DFT results

1. AlN in P63mc, No. 186, As_Al at the (11-20) prismatic stacking fault, with a shift of 1/2[1-101], charge 0: r2SCAN (remark: not checked against measurements) segregation energy at the site closest to the fault plane (negative = bound) -0.975 eV
2. SiC in F-43m, No. 216, substitutional Al on the C sublattice at an anti-phase boundary on (110), after sliding sideways from the ideal structure, charge -1: r2SCAN (remark: not checked against measurements; the reference site may not be converged) segregation energy at the site closest to the fault plane (negative = bound) -3.913 eV